Computed values

monoclinic Ag3 In1 Sr2 [Cm] was studied in r2SCAN, where its average volume per atom equals 26.6 A^3/atom.
triclinic Cr8 O21 [P-1] was studied in HSE06, where its calculated direct gap Eg^dir equals 2.59 eV.
Bi7AlSi8O28 [C2] was studied in r2SCANh, where its calculated energy gap equals 3.62 eV.
Within r2SCAN+U, triclinic Cr8 Cu7 Mn1 O32 [P-1] is found to have a Debye velocity vD of 3.36 km s⁻¹, a maximum sound velocity over all directions of 7.70 km s⁻¹, a slowest speed of sound in any crystal direction of 2.71 km s⁻¹, a polycrystalline acoustic impedance of 23.6 MRayl and a κ_min (Cahill, 300 K) of 1.09 W/(m·K).
Within r2SCAN, against HSE06's band edges, Ru_Ta in M'-LuTaO4 [P2/c] is found to have an acceptor level above the VBM of 3.24 eV and a depth of the defect's deepest level from the nearer band edge of 2.51 eV.
Within BEEF-vdW, on RPBE's structures, the (061) surface of Mn3Al2B2 [Cmmm] is found to have an E_ads(O) from BEEF-vdW of -1.41 eV, a ΔE_OOH* (BEEF-vdW) of 2.97 eV and a ΔΔE_ads(O − OOH) from DFT with BEEF-vdW of -4.37 eV.
Within r2SCAN, tetragonal Si2 Ti2 W1 [P4/mbm] is found to have a magnetic moment per atom of 0.00 μ_B/atom.
Within r2SCAN+U, PbFe3(PO4)(SO4)(OH)6 [R3m] is found to have an incompressibility of 73 GPa.